Simulation summary

Calculations on an O atom (bonded to 2 In and 1 Ga; 3.12 Å from the defect) at interstitial H (charge -1; as a hydroxyl; nearest metals Zn at 2.4 Å, In at 2.7 Å, In at 3.1 Å, Ga at 3.1 Å and Ga at 3.2 Å) in amorphous In-Ga-Zn oxide (In:Ga:Zn = 4:1:1) with r2SCAN (remark: not checked against measurements; a learned potential made the glass; it may ionize in a larger cell; metals trap two of the electrons, and in HSE06 such forms are almost never as stable as charge +1; includes a lasting rearrangement of the glass; without the cell's charged background, about 0.2 eV higher per unit of positive charge; with the core hole its sign may differ) yield an initial-state contribution to the O 1s binding energy shift from the average over O atoms in the defect-free film of -0.03 eV and a defect-induced initial-state shift in the O 1s binding energy of the same atom of 0.15 eV. With r2SCAN, we obtain for interstitial O in non-crystalline Ga-Zn oxide of metal ratio Ga:Zn = 1:2 (at a site where it rests at charge 0 as a peroxide ion, with O bonded to Ga at 1.89 Å, Zn at 1.98 Å, and O bonded to Zn at 1.96 Å, Zn at 1.98 Å) (remark: a learned potential made the glass; not checked against measurements, and a related check on crystals missed; one site in one model; includes a lasting rearrangement of the glass) an E(0/2−) - E_VBM of 0.38 eV. Calculations on the reaction of the HF2⁻ anion with SiF3–OSiH3 (model compound for SiO2) that cleaves the Si–O linkage in water (no further explicit waters, etchant at 1 mol/L, associative path) with LC-ωPBE-D3(BJ)/SMD//B3LYP-D4 (remark: this method missed its lab check; no saddle was found, so a constrained structure stands in for it; with so few waters the separated reactants lie too high, so the etchant seems too reactive) yield a ΔG of TS1 for Si-F bond formation at 25 °C with respect to the separate reactants of 22.9 kJ/mol. Calculations on adsorbed SiH2CH3 on tetragonal WSi2(112) (Si termination, 12.9 O/nm² preadsorbed) (1.24 nm² cell) with rev-vdW-DF2 (remark: the surface itself rearranges; may include a further rebuilding of the surface) yield a q_Bader(ads) of 0.03 e, a change in work function due to adsorption of -0.45 eV and a wavenumber of the stiffest harmonic adsorbate mode of 3060 1/cm. With r²SCAN on r²SCAN+rVV10 geometries, we obtain for a Br atom (in Br4Ti; bonded to Ti, and to Mo of the surface; one of 2 alike) of reacted TiBr4 (split into Br2Ti (on Mo) and 2 × Br (on Mo)) on adsorbate-free Mo(110) (coverage 0.89 per nm²) (remark: other products may be lower) a Br Bader charge (ground state) of -0.61 e, a final-state Bader charge of Br, including the core-hole charge of -0.05 e and a ΔN_Bader of the adsorbate (core-hole state minus ground state, overestimates charge transfer) of 0.65. With r²SCAN+rVV10, we obtain for perovskite SrTiO3 with 1 Ba for Sr and 1 Zr for Ti in 8 formula units (one quasi-random cell, stress-free, space group R3, pseudocubic axes a ≤ b ≤ c) (remark: not checked against measurements; omits the quantum motion that keeps real SrTiO3 non-polar; includes local shifts around the defects) an average polar displacement of Ti along a of 0.073 Å, a mean polar off-centring of titanium along the b axis of 0.073 Å and a polar displacement parallel to c averaged over titanium sites of 0.073 Å. Calculations on the band of the wag of SH2 bonded to Zn (mixed with the rock of SH2 bonded to Zn; the 2nd highest in wavenumber of 3 such; one mode per cell) at the reacting site after the step S-H* + MoO2Cl2 → S-MoO2Cl* + HCl on sphalerite-type ZnS(110) with a 2:1 mix of molecular and dissociated (SH + H) H2S, totaling one molecule per surface Zn (1.2 nm² cell) with PBEsol (remark: not checked against measurements; the product may have lower forms) yield an integrated IR absorption intensity per cell, polarised along the surface normal of 1.0 km/mol. With r²SCAN+rVV10, we obtain for the band of the symmetric B-H stretch of BH2 bonded to B (one mode per cell) at the reacting site after the step Si-H* + B2H6 → Si-B2H5* + H2 on Si(100)-(2×1), with one H on each dimer atom (1.2 nm² cell) (remark: not checked against measurements; the product may have lower forms) an integrated IR absorption intensity per cell, polarised along the surface normal of 0.6 km/mol. With r2SCAN, we obtain for the (Sc_Al + C_N) complex in AlN (in its lowest form at each charge) (remark: not checked against measurements) a relaxation volume in charge state 0 of 10.2 Å³, a biaxial strain coefficient of the formation energy, (001) plane, tensile strain positive, charge state q = 0 of -307 meV/% and a dE_f/dε (uniaxial stress ∥ [100], tensile ε > 0, q = 0) of -109 meV/%. Calculations on gaseous Zn(C2H5)(dmap) (dmap: 1-dimethylamino-2-propoxide) with ωB97X-D3(BJ) yield a net dipole moment of 4.27 D. Calculations on randomly distributed substitutional Co on Al sites in Al (space group Fm-3m) (2.9 per 100 lattice sites, begun with parallel moments) with PBEsol yield a density of states at the Fermi level of 0.40 states/(eV atom). With PBEsol on HSE06 geometries, we obtain for the (Mg_Si + Be_Si) complex in 4H-SiC (4H polytype, charge -1, spin 1/2, on the hexagonal site of Si and the hexagonal site of Si, about C1 symmetry, nucleus: C with 3 Si at 1.85 to 1.87 Å and 1 Mg at 2.17 Å, with the most spin) (remark: may be spin-contaminated) an isotropic HFCC for ¹³C of 26.1 MHz, a b(¹³C) (where A∥ = a + 2b) of 34.8 MHz and a net spin within the atom's Voronoi cell of 0.368 electrons.